[TASK] orthorhombic Sr2LiAgIn4Sn2 in Aem2, orthorhombic, 2/2 superlattice: electronic DOS in a window of about ±0.4 eV centered on the Fermi energy = 0.179 states/eV per atom
[MGGAC] hexagonal Cu4Sn2BiSb in P-6m2, hexagonal, 2/2 superlattice: electronic DOS in a window of about ±0.4 eV centered on the Fermi energy = 0.353 states/eV per atom
[optB86b-vdW] tetragonal calcium disilicide: electronic DOS in a window of about ±0.4 eV centered on the Fermi energy = 0.275 states/eV per atom
[r²SCAN] trigonal HfRh2AsP in P-3m1, trigonal, 2/2 superlattice: electronic DOS in a window of about ±0.4 eV centered on the Fermi energy = 0.478 states/eV per atom
[PBEsol] tetragonal ordered CaPbAs0.5P0.5 in P4mm, tetragonal: electronic DOS in a window of about ±0.4 eV centered on the Fermi energy = 0.251 states/eV per atom, arithmetic mean of the Voigt and Reuss shear moduli = 22.27 GPa, isotropic Young's modulus in the Voigt–Reuss–Hill (VRH) scheme = 57.00 GPa, C11 = 75.69 GPa, C12 = 46.91 GPa, C13 = 20.59 GPa
[LDA] tetragonal Zr2Sc2Co3Ga in P4mm, tetragonal, 2/2 superlattice: electronic DOS in a window of about ±0.4 eV centered on the Fermi energy = 0.780 states/eV per atom, degree of spin polarisation around EF = 1.80 %, max. atomic spin moment ms = 0.463 μ_B
[rev-vdW-DF2] monoclinic GePoS in P21/m, monoclinic: electronic DOS in a window of about ±0.4 eV centered on the Fermi energy = 0.503 states/eV per atom
[rMS-RPBEl] CrCu3 in Pm-3m (remark: not the ground state): electronic DOS in a window of about ±0.4 eV centered on the Fermi energy = 0.475 states/eV per atom, degree of spin polarisation around EF = 4.23 %, max. atomic spin moment ms = 3.650 μ_B
[r²SCAN] CaHgGe in P63/mmc (remark: doubtful): electronic DOS in a window of about ±0.4 eV centered on the Fermi energy = 0.181 states/eV per atom
[HSE06] MoAsP in Pca21, 2 + 2 superlattice: electronic DOS in a window of about ±0.4 eV centered on the Fermi energy = 0.134 states/eV per atom
[SCAN] Nb3Te in Pm-3n: electronic DOS in a window of about ±0.4 eV centered on the Fermi energy = 0.489 states/eV per atom
[mBEEF] cubic MgNbCo2 in Fm-3m, cubic: electronic DOS in a window of about ±0.4 eV centered on the Fermi energy = 0.527 states/eV per atom, degree of spin polarisation around EF = 37.56 %, max. atomic spin moment ms = 0.908 μ_B